Calculated properties

r2SCAN+rVV10 predicts that Pd2SeS in P42/mcm has a formation energy from the elements of -0.38 eV atom⁻¹.

r²SCAN predicts that Ti2RhCu2Ge2Si2 in P2_12_12_1 (no spin) has a formation energy from the elements of -0.41 eV atom⁻¹.

r²SCAN gives Mg2CoRh5B2 in P4/mbm a formation energy from the elements of -0.51 eV atom⁻¹.

r2SCAN+rVV10 gives sulvanite Cu3NbTe4 in P-43m a formation energy from the elements of -0.33 eV atom⁻¹.

r²SCAN predicts that Ni2CoTe2 in R-3m has a formation energy from the elements of -0.08 eV atom⁻¹.

r²SCAN predicts that Rh3Ir2O7 in P3 has a formation energy from the elements of -0.71 eV atom⁻¹.

r2SCAN+rVV10 predicts that Ga3Se4 in Amm2 has a formation energy from the elements of -0.63 eV atom⁻¹.

r2SCAN+U gives Mn2AlO2F3 in P-1 a formation energy from the elements of -2.91 eV atom⁻¹.

r2SCAN+rVV10 predicts that ScVMoO7 in P-1 has a formation energy from the elements of -2.72 eV atom⁻¹.

r²SCAN gives Fe9Sn in P-1 a formation energy from the elements of 0.03 eV atom⁻¹.

r²SCAN gives CrTa5N3 in Cm a formation energy from the elements of -0.89 eV atom⁻¹.

r²SCAN predicts that Mg3FeInN4 in Pbcn has a formation energy from the elements of -0.53 eV atom⁻¹.